Simulation summary

Cr4Co8Sn3Si in R-3m was studied in SevenNet-l3i5 (machine-learned potential) (remark: without LO-TO splitting), where its maximum zone-center phonon frequency (no LO-TO splitting) equals 343 1/cm. Within SevenNet-0 (machine-learned potential), BaSrScRuO6 in F-43m (remark: not the ground state; without LO-TO splitting) is found to have a maximum zone-center phonon frequency (no LO-TO splitting) of 728 1/cm. Ag2BiSbO4 in C2 was studied in MACE-MPA-0+D3(BJ) (machine-learned potential) (remark: doubtful: it relaxed to a cell whose proportions differ from the given one's by over 8%; without LO-TO splitting), where its maximum zone-center phonon frequency (no LO-TO splitting) equals 559 1/cm. Within MACE-MPA-0 (machine-learned potential), Au2InSn in R3m (remark: without LO-TO splitting) is found to have a maximum zone-center phonon frequency (no LO-TO splitting) of 118 1/cm. FeZnTi2O6 in R3 was studied in PET-OMat-S (machine-learned potential) (remark: without LO-TO splitting), where its maximum zone-center phonon frequency (no LO-TO splitting) equals 675 1/cm. Within MACE-MPA-0 (machine-learned potential), AuSnBi in P3m1 (remark: without LO-TO splitting) is found to have a maximum zone-center phonon frequency (no LO-TO splitting) of 121 1/cm. Au8Ag3 in C2/m was studied in DFT-PBEsol (remark: without LO-TO splitting), where its maximum zone-center phonon frequency (no LO-TO splitting) equals 156 1/cm. Within PET-OMAD-S (machine-learned potential), Sc2AsSb in R-3m (remark: without LO-TO splitting) is found to have a maximum zone-center phonon frequency (no LO-TO splitting) of 244 1/cm. Co5PdMn2 in R3m was studied in SevenNet-l3i5 (machine-learned potential) (remark: without LO-TO splitting), where its maximum zone-center phonon frequency (no LO-TO splitting) equals 525 1/cm. A 2D slab of TiSSe (+2% in-plane uniaxial strain perpendicular to the shortest lattice vector) was studied in DFT-PBEsol (remark: without LO-TO splitting), where its maximum zone-center phonon frequency (no LO-TO splitting) equals 364 1/cm. Within DFT-PBEsol, LiTaSe2 in P63/mmc (on the lattice of LiTaS2) (remark: without LO-TO splitting) is found to have a maximum zone-center phonon frequency (no LO-TO splitting) of 504 1/cm. La2AlSi2 in Immm was studied in MACE-MPA-0 (machine-learned potential) (remark: without LO-TO splitting), where its maximum zone-center phonon frequency (no LO-TO splitting) equals 281 1/cm.